{"compound": "the reaction Ta(N(CH3)2)5(NH2)* + H* → Ta(N(CH3)2)4(NH2)* + HN(CH3)2* on N-terminated ε-TaN(10-11)", "method": "harmonic transition-state theory on RPBE//rev-vdW-DF2", "remark": "only an estimate, as no saddle converged", "log10 of the forward rate constant in s⁻¹ (200 °C, per site at unit coverages)": 13.0, "log10 of the forward rate constant in s⁻¹ (300 °C, per site at unit coverages)": 13.1, "log10 of the forward rate constant in s⁻¹ (400 °C, per site at unit coverages)": 13.1, "log10 of the backward rate constant in s⁻¹ (300 °C, per site at unit coverages)": -6.7}